At the harmonic transition-state theory on rev-vdW-DF2 level, *Ru(OH) → *RuO + *H over Ru(10-11) (remark: this method missed its lab check on barriers; a much lower path may exist) shows a log10(kf/s⁻¹) at 200 °C of -0.3, a log10(kf/s⁻¹) at 300 °C of 1.7, a log10(kf/s⁻¹) at 400 °C of 3.2 and a log10 of the backward rate constant in site⁻¹ s⁻¹ at 300 °C and unit coverages of 1.5.
At the rev-vdW-DF2 level, the reaction HCOO* → CO2* + H* on Mo(110) (remark: not checked against measurements) shows a ΔrE for separately adsorbed species of -0.12 eV.
At the r2SCAN-D4/SMD//B3LYP-D4 with no outer waters level, the aqueous conversion of [Sr(NH2OH)(H2O)7]²⁺ (dodecahedral, singlet, ligand bound by 1 amine N, protonated at O on N) to [Sr(NH2OH)(H2O)7]²⁺ (dodecahedral, singlet, ligand bound by 1 O on NH, protonated at coordinated O on N) (ligand, in any protonation state: hydroxylamine) (remark: not checked against measurements) shows a ΔG°(25 °C) of 7.5 kJ mol⁻¹.
According to r2SCAN+rVV10, the band of the torsion of CH3 bonded to N (3 modes per cell) at the reacting site before the step O-Hf(C5H5)(NMe2)2* → O-HfH(C5H5)(NMe2)* + MeN=CH2 (earlier: HfCp(NMe2)3 binds at O-H and loses NMe2 as HNMe2) on α-cristobalite SiO2(101) surface with 4.9 single silanol groups per nm² (1.6 nm² cell) (remark: such values missed their lab check in r2SCAN+rVV10; less sure, as it couples to atoms that were held) has an intensity-weighted average harmonic wavenumber of 321 cm^-1 and a harmonic vibrational frequency upon H-to-D isotopic substitution of 280 cm^-1.
At the GGA-PBEsol level, randomly distributed C interstitials in nickel monoaluminide in #221 (6.1 per 100 lattice sites, begun on the site that a learned potential chose) (remark: the interstitials may not be on their most stable site; many interstitials left their starting site) shows a minimum C–C nearest-neighbor distance of 2.87 Å, a d_min(C–Al) of 1.90 Å, a d_min(C–Ni) of 1.79 Å, a minimum Al–Al nearest-neighbor distance of 2.62 Å, a d_min(Al–Ni) of 2.30 Å and a minimum Ni–Ni nearest-neighbor distance of 2.36 Å.
At the r²SCAN level, the (21-34) twin boundary in hcp Re (remark: not checked against measurements) shows a work of separation into two free surfaces of 5.88 J/m2.
According to PBEsol on r2SCAN+rVV10 geometries, a wurtzite Al0.67Sc0.33N(0001) film sandwiched between two Pt(111) electrodes under short-circuit boundary conditions (8 cation planes thick, ordered alloy with zigzag chains of the rarer cation, fcc Pt strained to fit the film, abrupt single-domain model, with 1/3 N removed for each outermost cation at its top interface) (remark: not checked against measurements; a band edge may be pinned at the Fermi level; such voltages were far off in lab checks, mostly with the wrong sign) has a built-in potential Vbi (n-type Schottky barrier at the top electrode minus that at the bottom, at D = 0) of -0.91 V.
According to r2SCAN ΔSCF on r2SCAN+rVV10 geometries, a C atom (bonded to O and Mn; one of 3 alike) of gaseous tricarbonyl(methylcyclopentadienyl)manganese (Mn(MeCp)(CO)3) (isolated molecule) (remark: its lab check passed, but lacked some of these elements) has a C 1s XPS binding energy on the vacuum scale with single-line experimental calibration of 292.56 eV, a C 1s core-level shift with respect to C bound to 4 H atoms in gaseous CH4 of 1.72 eV, a C 1s initial-state shift vs. C bound to 4 H in CH4(g) of 3.22 eV and a final-state term of ΔBE(C 1s) vs. gas-phase CH4 (reference C bonded to 4 H) of -1.50 eV.
According to ωB97M-V//PBE0-D3(BJ), the gas-phase reaction Rh(MeCp)(cod) + NH3 → Rh(NH2)(cod) + MeCpH (cod: 1,5-cyclooctadiene) (remark: not checked against measurements; the saddle lies below the separated products; the barrier from the reactants' complex may be much higher) has a HTS − ΣH(separated reactants) at 298 K, one step of 153.7 kJ mol⁻¹, a GTS − ΣG(separated reactants) at 298 K and 1 bar, one step of 200 kJ mol⁻¹, a GTS − ΣG(separated reactants) at 500 K and 1 bar, one step of 233 kJ mol⁻¹ and a GTS − ΣG(separated reactants) at 700 K and 1 bar, one step of 265 kJ mol⁻¹.
According to r2SCAN+rVV10, CF on clean α-Al2O3(0001) (coverage 0.73 per nm², reacted: split into C (on Al and O) and F (on Al), 1 C-F bond opened) (remark: not checked against measurements; other products may be lower) has an energy of reactive adsorption from the gas phase, negative for exothermic adsorption of -2.81 eV.
According to PBEsol on r2SCAN geometries, dissolved Mn in TaC in Fm-3m (rich limits set by the pure elements or spontaneous vacancies, ignoring other compounds) (remark: not checked against measurements) has a Ta-rich equilibrium activation enthalpy of interstitial diffusion, with its most stable site as the zero of energy of 5.99 eV and a C-rich equilibrium activation enthalpy of interstitial diffusion, with its most stable site as the zero of energy of 6.42 eV.
At the RPBE on rescaled r2SCAN geometries level, Cl trapped at a vacancy of Cu in CuAl2 in I4/mcm (Cl next to 4 Al and 2 Cu, one Al atom moved from its own site to a site of Cu, including the vacancy's formation, Cl taken from Cl2 gas, removed Cu referred to the pure element) (remark: not checked against measurements) shows an E_sol (no ZPE) of 1.69 eV and a solution energy E_sol with r²SCAN ZPE of 1.71 eV.
At the LDA level, polar orthorhombic (Pca21) ZrO2 with La on 6.25% of the cation sites and Ta on 6.25% of the cation sites (stress-free, one quasi-random Zr28La2Ta2O64 cell, uniform polarization reversal with the polar and spacer layers swapping roles) (remark: not checked against measurements) shows a ferroelectric switching barrier of 26.9 meV per formula unit, an end-point energy difference of the switching path (final minus initial) at fixed dopant arrangement of -3.0 meV per formula unit and a spontaneous polarization Ps (half the switched charge along c) of 54.5 μC/cm2.
According to HISS, a Re_{Ga} center in IGZO in #10 (with its cations ordered, net spin 2 μB at charge +2 and 3 μB at charge +1) (remark: from an extrapolated curve; such barriers missed their lab check, and real ones can be far lower) has a classical barrier for electron capture at charge state +2 (configuration-coordinate diagram) of 0.09 eV, a Marcus barrier for electron capture in charge state +2 of 0.08 eV, an Eb,p (classical, CC diagram, q = +1 before capture) of 0.53 eV and a Marcus hole-capture barrier, q = +1 of 0.45 eV.
At the PBE0-D3(BJ)//ωB97X-D3(BJ) level, the gas-phase dissociative ionization e⁻ + SiMe(NH2) → Si(NH2) + CH3⁺ + 2 e⁻ (remark: not checked against measurements) shows a thermochemical reaction threshold ΔE(0 K) of 13.00 eV.
At the optB88-vdW//rev-vdW-DF2 level, MoI3 adsorbed on Si-terminated hexagonal MoSi2(10-11) (remark: the same calculation in rev-vdW-DF2 missed its lab check; the surface itself rearranges; some starts fell apart, so it may be short-lived) shows a binding energy to the surface (negative if bound) of -4.34 eV and a formation energy relative to Mo(s), HI(g) and H2(g) of -3.75 eV.
At the r²SCAN level, an O atom (bonded to 1 In and 2 Ga; 3.32 Å from the defect) at an O vacancy (charge 0; the missing O was bonded to 3 In and 1 Ga; nearest metals In at 1.4 Å, Ga at 2.1 Å, In at 2.3 Å, In at 2.6 Å and Zn at 3.3 Å) in amorphous In-Ga-Zn oxide (In:Ga:Zn = 3:2:1) (remark: such values missed their lab check; a learned potential made the glass; it may ionize in a larger cell) shows a ¹⁷O quadrupole coupling constant (C_Q) of 6.03 MHz and an EFG asymmetry parameter η of 0.77.
At the transition-state theory on optB88-vdW//r2SCAN+rVV10 level, the reaction Mo(cht)(CO)3 → Mo(cht)(CO)2* + CO* (Mo(cht)(CO)3 = tricarbonyl(cycloheptatriene)molybdenum) at a full inhibitor layer of acetic acid (bound by AcOH → C2H3O2* + ½ H2; 7.4 per nm²), less one molecule per cell, on pristine W(110) (1.48 nm² cell, gas at 10 Pa) (remark: not checked against measurements; a lower path may exist; an unconfirmed saddle; with estimated vibrations) shows a kB T² d ln k/dT for the reaction from the adsorbed state at 250 °C of 1.79 eV, a log10(k/s⁻¹) from the adsorbed state at 250 °C of -7.5, a log10(k_rev/s⁻¹) at 250 °C of -5.4 and a log10 of the fraction of impinging molecules that react at 250 °C of -20.3.
According to DD-r2SCAN, a Si_{Hf} center in monoclinic hafnia in #14 (in its lowest form at each charge) (remark: the supercell may bias an open shell's anisotropy; not checked against measurements) has a lowest eigenvalue of the elastic dipole tensor in charge state -1, with the Fermi level at the VBM (positive for lattice expansion) of -0.5 eV, an elastic dipole tensor, middle principal component, q = -1, EF at VBM, positive if the defect expands the lattice of 6.4 eV and a largest elastic dipole eigenvalue at charge -1, Fermi energy at the valence-band maximum (positive if the lattice expands) of 9.3 eV.
According to ωB97X-D3(BJ), gaseous Ge(OH)(Me-amd)⁺ (doublet, cation of: (N,N'-dimethylacetamidinato)(hydroxo)germanium) has a germanium–oxygen distance of 1.745 Å, a min. Ge-N distance (centre to ligand) of 1.908 Å, a largest Ge–N separation between centre and ligand of 1.915 Å, a N-Ge-N bond angle of 69 deg, a N-Ge-O bond angle (min.) of 111 deg and a largest ∠N–Ge–O of 112 deg.
According to PBEsol (partly with r2SCAN force constants) + T-matrix and Boltzmann transport, a B_{In} center in indium(III) arsenide (neutral) (remark: the same calculation in r2SCAN missed its lab check; the host's gap nearly or wholly closes in this functional) has a concentration of defects at which the phonon thermal conductivity at room temperature falls by 10% of 1.3e+19 cm^-3 and a concentration of defects at which the phonon thermal conductivity at room temperature falls by 50% of 2.2e+20 cm^-3.
According to LAK on r2SCAN geometries, a Zn atom (with a share of the trapped electrons; neighbours O at 1.96 and 1.96 Å; nearest metal Zn at 2.47 Å; 1.36 Å from the defect) at an O vacancy (charge 0; the missing O was bonded to 4 Zn; nearest metals Zn at 1.4 Å, Zn at 1.7 Å, Zn at 2.1 Å, Zn at 2.5 Å and Zn at 3.6 Å) in a-InZnO (In:Zn = 1:5) (remark: such values missed their lab check; a learned potential made the glass) has a ⁶⁷Zn quadrupole coupling constant (C_Q) of 42.2 MHz and an EFG asymmetry parameter η of 0.19.
According to RPBE, Si_Hf–V_Hf defect complex in dihafnium silicide in #140 (remark: not checked against measurements) has a binding energy of the complex (Hf vacancy and Si on Hf's site, energy cost of separating the pair) of 0.72 eV.
According to B2GP-PLYP-D3(BJ)//ωB97X-D3(BJ), the gas-phase dissociative ionization e⁻ + CH2SiMe3 → SiMe3⁺ + CH2 + 2 e⁻ (parent molecule: trimethylsilylmethyl radical) (remark: not checked against measurements) has a thermochemical reaction threshold ΔE(0 K) of 10.47 eV.
At the RPBE on r2SCAN geometries level, P on Rh's site at the coherent twin boundary on (111) in Rh in Fm-3m (remark: not checked against measurements; a lower structure may be missing) shows a ΔE_seg (site adjacent to the fault plane, nearest position, negative = segregation favored) of -0.071 eV and an E_seg at the most stable site near the fault, negative for binding of -0.071 eV.
According to r2SCAN+rVV10, an unsupported (101) slab of rutile GeO2 (space group P42/mnm) containing 6 cation layers (2×1 cell, with 2 H2O taken up on each face per 46 Å² cell) (remark: not checked against measurements) has a mean surface M–(μ_2-OH) distance of 1.92 Å and a mean QTAIM charge of surface OH with 2 nearest-neighbour cations of -0.61 e.
At the transition-state theory on rev-vdW-DF2//r2SCAN+rVV10 level, MoO2Cl2 adsorbed on a full inhibitor layer of (dimethylamino)trimethylsilane (bound by SiMe3(NMe2) → SiC5H14N* + ½ H2; 1.8 per nm²) on pristine Pt(111) (1.67 nm² cell, gas at 10 Pa) (remark: not checked against measurements; with estimated vibrations) shows a log10 of the equilibrium fractional coverage by the intact molecule at 400 °C, ignoring reactions of -9.4.
According to r2SCAN+rVV10, the etch step CH3F(g) → CH3 (on 3 Co) + F (on 3 Co) (CH3F breaking its C-F bond) on bare Co(0001) (0.84 nm² cell) has a fluorine-carbon distance in the transition-state geometry, for the bond that breaks of 1.87 Å and a lower bound on the imaginary-mode wavenumber of the transition state of 585 cm^-1.
At the r2SCAN with HSE06 band edges level, a Cr_{i} center in aluminum arsenide (remark: a lower state may be missing; a further charge may be stable) shows a lowest stable defect charge state of 0.00 e.
According to r2SCAN+rVV10//rev-vdW-DF2, the surface step cyclo[CH(SiI)CHCHCHCH]* → (Cp)* + SiI* on the Ru/Si-terminated CsCl-type RuSi(110) surface (remark: the same calculation in rev-vdW-DF2 missed its lab check) has an activation energy from the adsorbed reactant of 0.76 eV.
According to r²SCAN, a C dangling bond (three Si back bonds) near the interface of SiO2 with the polar faces of 4H-SiC (0.8 Å into the 4H-SiC from interface 2, the C face, (000-1), of 4H-SiC against SiO2, total charge 0, reaction: C• + NH3 → C-NH2 + H) (remark: one path at one site in one model; only H's modes are counted; not checked against measurements) has a ZPE correction to the forward barrier (H) of -0.273 eV, a ZPE correction to the forward barrier (D) of -0.193 eV, a ΔE_ZPE,rev (H) of 0.034 eV, a ΔZPE‡_rev (D) of 0.024 eV, a zero-point energy correction to the reaction energy, with hydrogen of -0.308 eV and a ΔZPE of reaction for D of -0.218 eV.
According to HSEsol, V_{Mg}–V_{Mg} in magnesia (in its lowest form at each charge) (remark: the pair may not be bound; the supercell may bias an open shell's anisotropy; not checked against measurements) has a lowest eigenvalue of the elastic dipole tensor in charge state -3, with the Fermi level at the VBM (positive for lattice expansion) of 8.4 eV, an elastic dipole tensor, middle principal component, q = -3, EF at VBM, positive if the defect expands the lattice of 11.5 eV and a largest elastic dipole eigenvalue at charge -3, Fermi energy at the valence-band maximum (positive if the lattice expands) of 13.0 eV.